DFT results

[r²SCAN] MnPdZnGa (F-43m, no. 216): Mn 3d partial density of states at the Fermi level per eV per Mn atom = 0.46, Pd 4d partial density of states at the Fermi level per eV per Pd atom = 0.25, Zn 3d partial density of states at the Fermi level per eV per Zn atom = 0.007, Ga 4s partial density of states at the Fermi level per eV per Ga atom = 0.071, Ga 4p partial density of states at the Fermi level per eV per Ga atom = 0.31
[r²SCAN] U3ZrC4 (P2/c, no. 13): U 6d partial density of states at the Fermi level per eV per U atom = 0.33, U 5f partial density of states at the Fermi level per eV per U atom = 1.32, Zr 4d partial density of states at the Fermi level per eV per Zr atom = 0.36, C 2p partial density of states at the Fermi level per eV per C atom = 0.048
[r²SCAN] Cs2AmNb2O7 (Cmcm, no. 63): Am 6d partial density of states at the Fermi level per eV per Am atom = 0.038, Am 5f partial density of states at the Fermi level per eV per Am atom = 2.30, Nb 4d partial density of states at the Fermi level per eV per Nb atom = 0.26, O 2p partial density of states at the Fermi level per eV per O atom = 0.024
[r²SCAN] LaMgSi2 (I41/amd): La 5d partial density of states at the Fermi level per eV per La atom = 0.31, La 4f partial density of states at the Fermi level per eV per La atom = 0.084, Si 3p partial density of states at the Fermi level per eV per Si atom = 0.16